1. TaN (tantalum mononitride) [P$\bar{6}$m2], W diffusion via vacancies, substitutional on the Ta site, paired with a Ta vacancy, chemical potentials limited by the elemental phases or spontaneous vacancy formation, competing compounds neglected: optB86b-vdW on r²SCAN geometries (remark: the same calculation in r2SCAN missed its lab check; diffusion in real samples may be far faster) activation energy of diffusion with equilibrium vacancies, Ta-rich 7.24 eV, activation energy of diffusion with equilibrium vacancies, N-rich 4.57 eV
2. TiSi2 [Fddd], Ga migration by the vacancy mechanism, on Si's site, paired with a vacancy of Si, axes a < b < c, rich limits set by the pure elements or spontaneous vacancies, ignoring other compounds: RPBE on r²SCAN geometries (remark: the same calculation in r2SCAN missed its lab check; diffusion in real samples may be far faster) activation energy of diffusion with equilibrium vacancies, Ti-rich 2.09 eV, activation energy of diffusion with equilibrium vacancies, Si-rich 2.87 eV
3. TiB$_{2}$ (titanium diboride) [P6/mmm], Mo diffusion via vacancies, substitutional on the Ti site, paired with a Ti vacancy, chemical potentials limited by the elemental phases or spontaneous vacancy formation, competing compounds neglected: RPBE on r²SCAN geometries (remark: the same calculation in r2SCAN missed its lab check; may not be converged with the cell's size; diffusion in real samples may be far faster) activation energy of diffusion with equilibrium vacancies, Ti-rich 11.42 eV, activation energy of diffusion with equilibrium vacancies, B-rich 8.32 eV
4. RuAl (ruthenium aluminide) [Pm$\bar{3}$m], Cu diffusion via vacancies, substitutional on the Ru site, paired with a Ru vacancy, chemical potentials limited by the elemental phases or spontaneous vacancy formation, competing compounds neglected: r2SCAN (remark: this method missed its lab check; an upper bound; diffusion in real samples may be far faster) activation energy of diffusion with equilibrium vacancies, Ru-rich 3.92 eV, activation energy of diffusion with equilibrium vacancies, Al-rich 2.50 eV
5. Ti5Si3 [P63/mcm], Na migration by the vacancy mechanism, on Ti's site, paired with a vacancy of Ti, rich limits set by the pure elements or spontaneous vacancies, ignoring other compounds: optB86b-vdW on r²SCAN geometries (remark: the same calculation in r2SCAN missed its lab check; diffusion in real samples may be far faster) activation energy of diffusion with equilibrium vacancies, Ti-rich 5.36 eV, activation energy of diffusion with equilibrium vacancies, Si-rich 4.12 eV
6. NbC [Fm-3m], Co migration by the vacancy mechanism, on C's site, paired with a vacancy of C, rich limits set by the pure elements or spontaneous vacancies, ignoring other compounds: optB86b-vdW on r²SCAN geometries (remark: the same calculation in r2SCAN missed its lab check; diffusion in real samples may be far faster) activation energy of diffusion with equilibrium vacancies, Nb-rich 2.37 eV, activation energy of diffusion with equilibrium vacancies, C-rich 2.49 eV
7. HfN [Fm-3m], Ni migration by the vacancy mechanism, on Hf's site, paired with a vacancy of Hf, rich limits set by the pure elements or spontaneous vacancies, ignoring other compounds: PBEsol on r²SCAN geometries (remark: the same calculation in r2SCAN missed its lab check; diffusion in real samples may be far faster) activation energy of diffusion with equilibrium vacancies, Hf-rich 4.82 eV, activation energy of diffusion with equilibrium vacancies, N-rich 2.93 eV
8. NiAl (nickel monoaluminide) [Pm$\bar{3}$m], Co diffusion via vacancies, substitutional on the Ni site, paired with a Ni vacancy, chemical potentials limited by the elemental phases or spontaneous vacancy formation, competing compounds neglected: RPBE on r²SCAN geometries (remark: the same calculation in r2SCAN missed its lab check; an upper bound; diffusion in real samples may be far faster) activation energy of diffusion with equilibrium vacancies, Ni-rich 3.86 eV, activation energy of diffusion with equilibrium vacancies, Al-rich 2.82 eV
9. MoC (molybdenum monocarbide) [P$\bar{6}$m2], Cu diffusion via vacancies, substitutional on the Mo site, paired with a Mo vacancy, chemical potentials limited by the elemental phases or spontaneous vacancy formation, competing compounds neglected: PBEsol on r²SCAN geometries (remark: the same calculation in r2SCAN missed its lab check; diffusion in real samples may be far faster) activation energy of diffusion with equilibrium vacancies, Mo-rich 8.72 eV, activation energy of diffusion with equilibrium vacancies, C-rich 8.27 eV
10. Os (osmium) [P6$_{3}$/mmc], Ru diffusion via vacancies, occupying the Os lattice site, associated with a missing Os atom: PBEsol on r²SCAN geometries (remark: the same calculation in r2SCAN missed its lab check on differences between solutes) intrinsic diffusion activation energy (equilibrium vacancies) 6.71 eV, activation energy for diffusion with a frozen-in vacancy concentration 3.23 eV
11. Re (rhenium) [P6$_{3}$/mmc], Ni diffusion via vacancies, occupying the Re lattice site, associated with a missing Re atom: RPBE on r²SCAN geometries (remark: the same calculation in r2SCAN missed its lab check on differences between solutes) intrinsic diffusion activation energy (equilibrium vacancies) 4.84 eV, activation energy for diffusion with a frozen-in vacancy concentration 1.71 eV
12. TiAlN2 [I41/amd], Ag migration by the vacancy mechanism, an ordered alloy, on N's site, paired with a vacancy of N: PBEsol on r²SCAN geometries (remark: the same calculation in r2SCAN missed its lab check; diffusion in real samples may be far faster) equilibrium-vacancy diffusion activation energy with the chemical potential set by N$_{2}$ 6.30 eV
13. TiN (titanium mononitride) [Fm$\bar{3}$m], Ru diffusion via vacancies, substitutional on the Ti site, paired with a Ti vacancy, chemical potentials limited by the elemental phases or spontaneous vacancy formation, competing compounds neglected: PBEsol on r²SCAN geometries (remark: the same calculation in r2SCAN missed its lab check; diffusion in real samples may be far faster) activation energy of diffusion with equilibrium vacancies, Ti-rich 5.96 eV, activation energy of diffusion with equilibrium vacancies, N-rich 3.42 eV
14. W2C [P-31m], Ni migration by the vacancy mechanism, on W's site, paired with a vacancy of W, rich limits set by the pure elements or spontaneous vacancies, ignoring other compounds: PBEsol on r²SCAN geometries (remark: the same calculation in r2SCAN missed its lab check; diffusion in real samples may be far faster) activation energy of diffusion with equilibrium vacancies, W-rich 4.41 eV, activation energy of diffusion with equilibrium vacancies, C-rich 4.31 eV
15. W (tungsten) [Pm$\bar{3}$n], Cu diffusion via vacancies, occupying the W lattice site, associated with a missing W atom: r2SCAN (remark: this method missed its lab check on differences between solutes) intrinsic diffusion activation energy (equilibrium vacancies) 6.67 eV, activation energy for diffusion with a frozen-in vacancy concentration 2.91 eV
16. Al$_{3}$Sc (scandium trialuminide) [Pm$\bar{3}$m], Ir diffusion via vacancies, substitutional on the Al site, paired with an Al vacancy, chemical potentials limited by the elemental phases or spontaneous vacancy formation, competing compounds neglected: PBEsol on r²SCAN geometries (remark: the same calculation in r2SCAN missed its lab check; diffusion in real samples may be far faster) activation energy of diffusion with equilibrium vacancies, Al-rich 3.57 eV, activation energy of diffusion with equilibrium vacancies, Sc-rich 2.94 eV